Calculated properties

interstitial H near the Al2O3/GaN(0001) interface, N-face (000-1) GaN against a-Al2O3, interface 2, 4.6 Å into the amorphous side, neighbours 1 O (charge +1) or 1 Al (charge -1); DFT-HSE06 (remark: one site in one model; a metastable level; this method missed its lab check; includes rebonding); vertical CTL from q = 0 to q = -1 with respect to the GaN VBM: 3.25 eV; E(q = -1, geometry of q = 0) − E(q = -1, relaxed geometry): 2.12 eV; mass-weighted displacement ΔQ between charge states 0 and -1: 3.9 amu^½ Å
an N vacancy near the interface of SiO2 on GaN(1-100), 1.8 Å into the GaN from interface 2, at a site bonded to 4 Ga; DFT-HSE06 (remark: one site in one model; one charge is only metastable; the defect moves or rebonds away from this site; a charge may be bound only by the small cell; this method missed its lab check; includes rebonding); vertical CTL from q = +3 to q = +2 with respect to the GaN VBM: 2.23 eV; E(q = +2, geometry of q = +3) − E(q = +2, relaxed geometry): 2.95 eV; mass-weighted displacement ΔQ between charge states +3 and +2: 10.3 amu^½ Å